When AlH2(N(CH3)2) on the Al/Co-terminated CoAl(110) surface is calculated with optB88-vdW//rev-vdW-DF2 (remark: the same calculation in rev-vdW-DF2 missed its lab check), the adsorption energy E_ads (negative = bound) is -3.39 eV and the reaction energy to form it from solid aluminum and gaseous CH4, NH3 and H2 is -1.24 eV. When a pair made of F at the O position and interstitial H in quartz (silica) (space group P3_221) (charge +1, spin 1/2, about C1 symmetry, nucleus: O with 2 Si at 1.61 to 1.62 Å, 2.48 Å from the atom with the most spin) is calculated with r2SCAN on HSE06 geometries (remark: this charge is never the stable one; in a test radical the isotropic part was over 25% off the all-electron value), the ¹⁷O isotropic hyperfine coupling constant is -16.0 MHz and the uniaxial hyperfine constant b of the oxygen-17 nucleus (A∥ = a + 2b) is -3.04 MHz. We ran CCSD(T)//ωB97X-D3(BJ) on the gas-phase ion-pair formation e⁻ + IrHCl → IrH⁺ + Cl⁻ + e⁻ (remark: not checked against measurements) and found that its thermochemical threshold Eth(0 K) is 8.54 eV. We ran r2SCAN on a Zn atom (with a share of the trapped electrons; neighbours O at 1.99, 2.08 and 2.16 Å; nearest metal Ga at 2.52 Å; 1.64 Å from the defect) at an O vacancy (charge 0; the missing O was bonded to 1 In, 1 Ga and 1 Zn; nearest metals Ga at 1.4 Å, Zn at 1.6 Å, In at 2.4 Å, Ga at 3.1 Å and In at 3.4 Å) in a-InGaZnO (In:Ga:Zn = 1:3:2) (remark: not checked against measurements; a learned potential made the glass; with the core hole its sign may differ) and found that its initial-state Zn 1s binding energy relative to the average for zinc in the defect-free film is 0.60 eV and its initial-state Zn 1s core-level shift (CLS) from the same atom's binding energy in the pristine structure is 0.98 eV.